Simulation summary

Within ωB97M-V/C-PCM//B3LYP-D4, the aqueous cleavage of the Ge-Ge bond of Ge(GeH3)(OH)2-GeH3 (a cluster model of germanium) by HF2⁻ (6 further explicit waters, etchant at 1 mol/L, associative path) (remark: this method missed its lab check; in ωB97M-V/SMD it lies below a neighboring minimum, so is no barrier from that side) is found to have a Gibbs energy of the third transition state relative to the separated reactants (H transfer, 25 °C) of 108.3 kJ/mol.
H₃PO₄-mediated hydrolytic cleavage of the Si–Si bond of the silicon model cluster SiH₂F-SiH₃ in water (associative pathway, 3 additional explicit waters, etchant concentration 1 mol/L) was studied in ωB97M-V/C-PCM//B3LYP-D4 (remark: this method missed its lab check; in ωB97M-V/SMD it lies below a neighboring minimum, so is no barrier from that side), where its Gibbs energy of the third transition state relative to the separated reactants (2 H transfers, 25 °C) equals 96.9 kJ/mol.
H₃O⁺-assisted cleavage of the Si–O bond by H₃PO₄ in water for the Si(OSiH₃)(OH)F-OSiH₃ cluster model of SiO₂ (explicit solvation by 3 extra waters, 1 molar etchant in preassociated form, associative channel) was studied in ωB97M-V/SMD//B3LYP-D4 (remark: this method missed its lab check; in ωB97M-V/SMD it lies below a neighboring minimum, so is no barrier from that side), where its Gibbs energy of the third transition state relative to the separated reactants (Si-O breaks, 25 °C) equals 65.2 kJ/mol.
Within ωB97M-V/SMD//B3LYP-D4, hydrolysis of the Ge-O bond of GeF₃-OSi(OH)₃ under acidic conditions with H₃O⁺ in aqueous solution (cluster model of a silicate of Ge) (associative pathway, 3 additional explicit waters, etchant concentration 1 mol/L) (remark: this method missed its lab check; in ωB97M-V/SMD it lies below a neighboring minimum, so is no barrier from that side) is found to have a Gibbs energy of the third transition state relative to the separated reactants (H transfer, 25 °C) of -9.4 kJ/mol.
the oxidation of the Al–N bond in the AlN cluster model Al(OH)₂(H₂O)-NH₂ by Br₂ in aqueous solution (stepwise oxidation mechanism, 3 additional explicit waters, etchant concentration 1 mol/L) was studied in r2SCAN-D4/SMD//B3LYP-D4 (remark: this method missed its lab check; a structure keeps a stray imaginary mode; includes the metal's uptake of water; the metal may hold too few waters), where its Gibbs energy of the third transition state relative to the separated reactants (Al-N breaks, 25 °C) equals 28.9 kJ/mol.
Within r2SCAN-D4/SMD//B3LYP-D4, Si–N bond cleavage in Si(CH₃)(OH)₂-NHSiH₃ (SiCN cluster model) by HF₂⁻ and NH₄⁺ in aqueous solution (explicit solvation by 3 extra waters, 1 molar etchant in preassociated form, associative channel) (remark: this method missed its lab check; in ωB97M-V/SMD it lies below a neighboring minimum, so is no barrier from that side) is found to have a Gibbs energy of the third transition state relative to the separated reactants (Si-N breaks, 25 °C) of 9.1 kJ/mol.
the aqueous cleavage of the Ge-N bond of GeF3-NHGe(OH)3 (a cluster model of the oxidised surface of a nitride of Ge) by H3PO4 (3 further explicit waters, etchant at 1 mol/L, associative path) was studied in PBE0-D3(BJ)/SMD//B3LYP-D4 (remark: this method missed its lab check; in ωB97M-V/SMD it lies below a neighboring minimum, so is no barrier from that side), where its Gibbs energy of the third transition state relative to the separated reactants (Ge-O forms, 25 °C) equals -11.9 kJ/mol.
the aqueous Ge(OH)₃-OGe(OH)₃ + H₃PO₄ reaction (Ge–O cleavage, GeO₂ cluster model) (associative pathway, 6 additional explicit waters, etchant concentration 1 mol/L) was studied in LC-ωPBE-D3(BJ)/SMD//B3LYP-D4 (remark: this method missed its lab check; no saddle was found, so a constrained structure stands in for it), where its Gibbs energy of the third transition state relative to the separated reactants (Ge-O breaks, 25 °C) equals 33.7 kJ/mol.